First-principles data

Ge$_{2}$Mg$_{4}$PdPt(11-20) surface (P-6m2), 4.4 Å thin film / GGA-PBEsol / calculated band gap 0.00 eV
GdKTe$_{4}$ (P4/nbm) / HSE / calculated band gap 0.55 eV
calcium peroxide (CaO$_{2}$) (Pna2$_{1}$), (010) surface plane, 5.4 Å thin film / r²SCAN / calculated band gap 2.20 eV
yttrium tantalate (YTaO$_{4}$) (I4$_{1}$md) / GGA-PBEsol / calculated band gap 3.32 eV [experiment: YTaO4 (phase not stated): optical gap 5.0 eV (luminescence excitation spectrum)]
La$_{2}$MgO$_{6}$Si (I4/m) / GGA-PBEsol / calculated band gap 3.44 eV
Ra2PdO3 (Immm), (001) surface, 13.5 Å film / r²SCAN+D3(BJ)-ATM / calculated band gap 0.26 eV
PbSnTe2 (Amm2), sheet, 1 layer / GGA-PBEsol / calculated band gap 0.86 eV
N$_{3}$Sc$_{2}$Zr(10-10) surface (P-3m1), 8.3 Å thin film / GGA-PBEsol / calculated band gap 0.00 eV
AlAu$_{2}$BaGa (P4/nmm) / optB86b-vdW / calculated band gap 0.00 eV
AgAuCaIn (F-43m) / HSE / calculated band gap 0.00 eV
MgO$_{5}$Si$_{2}$(001) surface (Cmcm), 19.2 Å thin film / HSE12s / calculated band gap 5.64 eV
C$_{5}$OTi$_{6}$ (C2/m) / HSE / calculated band gap 0.00 eV